{"compound": "In2NP", "space_group": "P3m1", "method": "PBEsol", "lowest zone-center optical phonon frequency (negative if imaginary) [cm⁻¹]": 30.42}
{"compound": "monoclinic Ca2MoO5 (calcium molybdenum oxide)", "space_group": "C2, No. 5", "system": "at 3 GPa", "method": "HSEsol", "lowest zone-center optical phonon frequency (negative if imaginary) [cm⁻¹]": 165.7}
{"compound": "tetragonal FrCs4HBr4", "space_group": "I4/m, No. 87", "system": "+3% uniaxial strain along [100], other dimensions held", "method": "PET-MAD-S 1.6 (machine-learned potential)", "lowest zone-center optical phonon frequency (negative if imaginary) [cm⁻¹]": -48.45}
{"compound": "tetragonal Ir-Pt compound Ir5Pt3", "space_group": "P4/mmm, No. 123", "method": "HSE06", "lowest zone-center optical phonon frequency (negative if imaginary) [cm⁻¹]": 49.32}
{"compound": "monoclinic H4NiO2Br2", "space_group": "C2/m, No. 12", "method": "PBEsol", "lowest zone-center optical phonon frequency (negative if imaginary) [cm⁻¹]": -218.7}
{"compound": "monoclinic NaICl2", "space_group": "C2/c, No. 15", "system": "+1% biaxial strain in the (001) plane", "method": "r²SCAN", "lowest zone-center optical phonon frequency (negative if imaginary) [cm⁻¹]": 29.04}
{"compound": "tetragonal Au-Ni compound Au5Ni", "space_group": "P4/mmm, No. 123", "method": "r²SCAN", "lowest zone-center optical phonon frequency (negative if imaginary) [cm⁻¹]": 40.86}
{"compound": "CsRbH4P2", "space_group": "Pm", "method": "r²SCAN", "lowest zone-center optical phonon frequency (negative if imaginary) [cm⁻¹]": 30.97, "mean high-frequency relative permittivity": 2.940, "n_avg (long-wavelength limit, mean over directions)": 1.714}
{"compound": "tetragonal Rh-Ni compound Rh5Ni", "space_group": "P4/mmm, No. 123", "method": "MACE-MPA-0 (machine-learned potential)", "lowest zone-center optical phonon frequency (negative if imaginary) [cm⁻¹]": 94.42}
{"compound": "In4AlN5", "space_group": "Imm2", "method": "SevenNet-l3i5 (machine-learned potential)", "lowest zone-center optical phonon frequency (negative if imaginary) [cm⁻¹]": 77.29}
{"compound": "C11b Cr2Al", "method": "r²SCAN", "lowest zone-center optical phonon frequency (negative if imaginary) [cm⁻¹]": 228.2}
{"compound": "orthorhombic Ga3AlSb2As2", "space_group": "Fmm2, No. 42", "method": "HSE06", "lowest zone-center optical phonon frequency (negative if imaginary) [cm⁻¹]": 71.33}